Within optB88-vdW//rev-vdW-DF2, BH2OC(CH3)(CHC(CH3)(O)) on Ru(10-11) (remark: the same calculation in rev-vdW-DF2 missed its lab check; some starts fell apart, so it may be short-lived) is found to have an adsorption energy, with more negative values meaning stronger binding of -2.75 eV and a formation energy referenced to gas-phase BH3, H2O, CH4 and H2 of 0.72 eV. Within ωB97M-V//r2SCAN+rVV10, N2O adsorbed on amorphous Al2O3 with 7.2 F per nm² (coverage 0.90 per nm², intact) (remark: not checked against measurements; one small patch, and a learned potential made the glass; the surface is metastable, as it has a lower form) is found to have an Ead (negative values indicate attraction to the surface) of -0.68 eV.